First-principles data

At the DFT (r2SCAN) level, a neutral indium-site vacancy (VIn) in RhPdCuIn in F-43m (32 atoms per supercell) shows a density of states within about 0.4 eV of the Fermi energy of 0.671 states/eV per atom.
At the DFT (PBEsol) level, a neutral Pd-on-Mg antisite (site 4 of 4) in Mg3Pd in P63cm (24-atom cell) shows a density of states within about 0.4 eV of the Fermi energy of 0.425 states/eV per atom.
At the DFT (r2SCAN) level, a silver-on-palladium substitution (AgPd) (next to 2 Co and 10 Pd) in CoPd7 in Fm-3m (1-in-28 replacement) shows a density of states within about 0.4 eV of the Fermi energy of 0.932 states/eV per atom, a spin polarization near the Fermi level of -42.50 %, a total spin magnetic moment of the cell of 19.21 Bohr magnetons and a largest atomic spin magnetic moment of 2.402 Bohr magnetons.
At the r2SCAN+D3(BJ)-ATM level, InAl5 in P4/mmm (remark: doubtful) shows a density of states within about 0.4 eV of the Fermi energy of 0.363 states/eV per atom.
According to hybrid DFT (HSE06), a neutral niobium antisite on the tellurium site (NbTe) (site 2 of 3) in Nb4GaTe6Se2 in Imm2 (26 atoms per supercell) has a density of states within about 0.4 eV of the Fermi energy of 0.280 states/eV per atom.
According to HSE03, a neutral cobalt antisite on the nickel site (CoNi) (next to 2 Co, 6 Fe and 4 Ni) in Fe2CoNi3 in Cmmm (36 atoms per supercell) has a density of states within about 0.4 eV of the Fermi energy of 0.324 states/eV per atom, a spin polarization near the Fermi level of -25.72 %, a total spin magnetic moment of the cell of 62 Bohr magnetons and a largest atomic spin magnetic moment of 3.316 Bohr magnetons.
At the SCAN level, theta-CuGa2 shows a density of states within about 0.4 eV of the Fermi energy of 0.242 states/eV per atom.
At the r2SCAN+rVV10 level, Ni5AlSe2 in I4/mmm shows a density of states within about 0.4 eV of the Fermi energy of 0.516 states/eV per atom.
At the r2SCAN+D3(BJ)-ATM level, a chlorine-on-carbon substitution (ClC) (site 1 of 2) in Ta4AlC3 in P63/mmc (dopant: Cl, 16.7%) shows a density of states within about 0.4 eV of the Fermi energy of 0.352 states/eV per atom.
At the DFT (r2SCAN) level, ZrPd14Au in P4/mmm shows a density of states within about 0.4 eV of the Fermi energy of 1.147 states/eV per atom.
According to hybrid DFT (HSE06), a magnesium-on-aluminum substitution (MgAl) (site 1 of 2) in D022 tantalum trialuminide (1-in-27 replacement) has a density of states within about 0.4 eV of the Fermi energy of 0.158 states/eV per atom.
According to DFT-LDA, a selenium-on-phosphorus substitution (SeP) in filled skutterudite YFe4P12 (dopant: Se, 4.17%) has a density of states within about 0.4 eV of the Fermi energy of 0.499 states/eV per atom.